First-principles data

trigonal LaYAg2Sn2 (P3m1), (10-10) surface, terminated by AgSn over LaY
functional: r²SCAN
avg. surface energy γs: 1.29 J m-2
directionally averaged mean tensile surface stress f: 0.9 N/m

hexagonal Cr5Si3B (P6_3/mcm), (0001) surface, terminated by Cr (out of Cr2B) over Cr3Si3 and, on the other side, terminated by CrB (out of Cr2B) over Cr3Si3
functional: r²SCAN
avg. surface energy γs: 2.25 J m-2
directionally averaged mean tensile surface stress f: -0.1 N/m